Calculations on Ti2IrSi3 (titanium iridium silicide) in P4/mmm, tetragonal with r2SCAN yield a D_calc of 7.375 g/cm3, an average nearest-neighbor distance ⟨dNN⟩ of 2.634 angstrom, a length of lattice vector a of 2.814 angstrom, a unit-cell parameter c of 10.58 angstrom and an average nearest-neighbor distance at the 8-coordinate Ti site of 2.706 angstrom. Calculations on intermetallic TiRhAl2 in P-6m2, hexagonal with PET-OMAD-S (machine-learned potential) yield a B0 of 124 GPa. Calculations on intermetallic Pd2CuSn in I4/mmm, tetragonal (biaxially strained by -1.5% in the (010) plane) with MACE-MPA-0 (machine-learned potential) yield a lowest optical-branch frequency at the BZ center (negative for an imaginary mode) of 100.3 cm^-1. In experiments on unstrained ZnS (sphalerite, F-43m), the band gap is 3.6 eV (at Γ). With PBEsol, we obtain for 15R-ZnS in R3m (+4.5% biaxial strain in the (0001) plane) (remark: doubtful: a label or description may not fit the structure that was computed) a calculated electronic band gap of 1.76 eV. With r2SCAN, we obtain for SrAu2InSn in Imm2 a formation energy per atom of -0.52 eV/atom. With PBEsol, we obtain for Li2Al2SiGe in P-4m2, tetragonal an aggregate shear-wave velocity VS of 4.410 km/s and a Debye characteristic temperature from elastic data of 558.7 K. With PBEsol, we obtain for Hf3Mo2Pd in P4/mmm an in-plane ρ0 × λ (⊥ c) of 7.708 10⁻¹⁶ Ω m², an out-of-plane (c-axis) ρλ product of 13.87 10⁻¹⁶ Ω m², a Poisson's ratio (Hill) of 0.344, an aggregate compressional wave velocity VP of 4.389 km/s, an aggregate shear-wave velocity VS of 2.143 km/s and a Debye characteristic temperature from elastic data of 275.1 K. Calculations on CsOsF6 (cesium osmium fluoride) in R-3m, rhombohedral (+2.4% shear deformation between [1-100] and [11-20]) with MACE-MPA-0 (machine-learned potential) yield a lowest optical-branch frequency at the BZ center (negative for an imaginary mode) of 31.86 cm^-1. With PET-OMat-S (machine-learned potential), we obtain for intermetallic Ti3IrCo2 in P4/mmm, tetragonal a lowest optical-branch frequency at the BZ center (negative for an imaginary mode) of 85.12 cm^-1. Experimentally, PbTiO3 (P4mm) has a = 3.902, c = 4.156 Å (tetragonal perovskite, single crystal, 298 K, neutron diffraction) and a density of 7.82 g/cm³ (macedonite, tetragonal perovskite). With r2SCAN, we obtain for tetragonal PbTiO3 in P4mm a length of lattice vector a of 3.842 angstrom, a D_calc of 7.600 g/cm3, an average nearest-neighbor distance ⟨dNN⟩ of 1.982 angstrom, a minimum first-shell distance around Pb of 2.477 angstrom and a first-shell Pb bond distance (max.) of 2.810 angstrom. Calculations on BaAgAuS2 in Cmme with r2SCAN yield a formation energy per atom of -1.07 eV/atom. With PBEsol, we obtain for Sr2CoZnO2Se2 in P3m1, trigonal (ε_[11-20] = -0.5%, uniaxial) (remark: not the ground state; doubtful: the k-mesh, or the interpolation on it, may be too coarse) a maximum site-projected spin moment of 2.108 μB. With PBEsol, we obtain for InGaY4Sb6 (indium gallium yttrium antimonide) in Cm, monoclinic (remark: without LO-TO splitting) a highest phonon wavenumber at q = 0 (without LO–TO splitting) of 190 cm^-1. With LDA, we obtain for ordered W1.5Mo1.5Al in P-4m2, tetragonal a mean density of states in a window of roughly ±0.2 eV centred on EF of 0.862 states/eV per atom. With r2SCAN, we obtain for RbLiO2 in P63/mmc a formation energy per atom of -1.24 eV/atom. With GW (G₀W₀@r2SCAN), we obtain for Li2SrS2 (lithium strontium sulfide) in P-3m1, trigonal a calculated minimum vertical band gap of 5.717 eV.